First-principles data

- Hg<sub>5</sub>SSe<sub>2</sub>Te<sub>2</sub> in R3m, rhombohedral: DFT (PBEsol) volume 30.3 Å³ per atom
- HfMo2Se8W in C2, No. 5: r2SCAN+rVV10 (remark: without LO-TO splitting) highest zone-center phonon frequency 297 cm⁻¹